compound & space group & functional & permittivity at 633 nm (ε1) & permittivity at 633 nm (ε2) \\
\hline
Dy5Ni2Sb & I4/mcm & r2SCAN meta-GGA & -2.1 & 17 \\
Au4 Ge1 In1 Sb2 & Fmmm, No. 69 & r2SCAN meta-GGA & -26 & 30 \\
Nb5Pd4Au & P4/mmm & r2SCAN meta-GGA & -15 & 21 \\
Ce2 Ru2 Sn1 & Cmmm, No. 65 & r2SCAN meta-GGA & 1.4 & 33 \\
N3 Sc2 Zr1 & Immm, No. 71 & r2SCAN meta-GGA & -0.77 & 0.64 \\
Mg1 Sc2 Zr2 & P-3m1, No. 164 & r2SCAN meta-GGA & -3.8 & 21 \\
Al2 Au1 Mo1 & P4/mmm, No. 123 & r2SCAN meta-GGA & 7.1 & 18 \\
Cu3 Ge5 La2 & Ibam, No. 72 & r2SCAN meta-GGA & -2.7 & 24 \\
Al3 Fe1 Sr1 & Pm-3m, No. 221 & r2SCAN meta-GGA & 18 & 14 \\
LaTiP2 & R-3m & r2SCAN meta-GGA & 7.3 & 13 \\
Hf1 In1 Te2 & R3m, No. 160 & r2SCAN+rVV10 & 1.9 & 9.7 \\
Au2 Mg1 Si1 Sr1 & I-4m2, No. 119 & r2SCAN meta-GGA & -5.0 & 23 \\
Cu2 Ga1 Sr2 & Immm, No. 71 & r2SCAN meta-GGA & -7.8 & 12 \\
C2 Hg1 La2 & C2/c, No. 15 & r2SCAN meta-GGA & -5.1 & 11 \\
HfZrMoAu & P4mm & r2SCAN meta-GGA & 3.4 & 19 \\
In1 Pd12 Zn3 & P4/mmm, No. 123 & r2SCAN meta-GGA & -8.6 & 22 \\
Ag4 Mg2 Zn3 & C2/m, No. 12 & r2SCAN meta-GGA & -11 & 11 \\
Au1 Ca1 La1 Si3 & Fmmm, No. 69 & r2SCAN meta-GGA & 11 & 15 \\
In1 Li1 & Fd-3m, No. 227 & r2SCAN meta-GGA & 13 & 32 \\
Pd3InSb2 & P21/m & r2SCAN meta-GGA & -7.9 & 23 \\
B4 Mo1 Ti3 W2 & Amm2, No. 38 & r2SCAN meta-GGA & 7.8 & 26 \\
Heusler ScCu2Ga & Fm-3m & r2SCAN meta-GGA & -0.11 & 17 \\
CrFe12Ge3 & Pm-3m & r2SCAN meta-GGA & -11 & 33 \\
Mg3CuAg2 & P4/mmm & r2SCAN meta-GGA & -14 & 23 \\